Calculated properties

| crystal | system | method | remark | solution energy relative to rock-salt SrO and monoclinic ZrO2 [eV per Sr] |
|---|---|---|---|---|
| slab model of the monoclinic ZrO2 (-111) surface (P21/c, free-standing, 6 cation layers) | 2 H2O adsorbed per face, 1 Sr for Zr and 1 O vacancy per 44 Å² cell, dopants in the outermost cation layer | r²SCAN on r²SCAN+rVV10 geometries | not checked against measurements; includes a lasting rearrangement of the host | -0.597 |